## reaction Ta((CH3)3CN)(N(CH3)2)2(NH2)* → Ta((CH3)3CN)(N(CH3)2)2(NH)* + H* on N-terminated ε-TaN(10-11)
harmonic transition-state theory on r2SCAN+rVV10//rev-vdW-DF2 results
remark: the same calculation in rev-vdW-DF2 missed its lab check on barriers
log10 of the forward rate constant in s⁻¹ (200 °C): 3.1
log10 of the forward rate constant in s⁻¹ (300 °C): 4.9
log10 of the forward rate constant in s⁻¹ (400 °C): 6.1
log10 of the backward rate constant in s⁻¹ (300 °C, per site at unit coverages): -3.5

## reaction Rh(hfac)(CO)2* → Rh(CO)2* + hfac* on Rh(211) precovered with 5.6 NH per nm², 1.78 nm² cell, hfac: hexafluoroacetylacetonate
optB88-vdW//rev-vdW-DF2 results
remark: the same calculation in rev-vdW-DF2 missed its lab check on clean surfaces' barriers; a lower path may have been missed; DFT didn't follow the whole path
activation barrier from the adsorbed reactant: 0.67 eV
energy of the transition state relative to the gas-phase reactant: -1.97 eV

## In_As near the HfO2/InAs(001) interface with In termination of the InAs, 8.2 Å into the InAs from interface 1, the upper cation-terminated (001) face of InAs against HfO2, at a site bonded to 4 In, Fermi level at the VBM of InAs, against tetragonal In and grey As
DFT-r2SCAN results
remark: one site in one model; includes a wider rearrangement of the stack; its depth differs with its charge; not checked against measurements
formation energy (charge +4): 3.25 eV

## reaction Cu(hfac)(vtms)* → Cu(vtms)* + hfac* on Al-terminated θ-CuAl2(001) precovered with 1.6 CH3CH(CH2)CH3 per nm², 1.83 nm² cell, hfac: hexafluoroacetylacetonate, vtms: vinyltrimethylsilane, SiC5H12
r2SCAN+rVV10//rev-vdW-DF2 results
remark: the same calculation in rev-vdW-DF2 missed its lab check on clean surfaces' barriers; the layer has a lower arrangement that the search missed; the clean surface's value is doubtful
energy of the transition state less that on the clean surface, both relative to the gas: -0.09 eV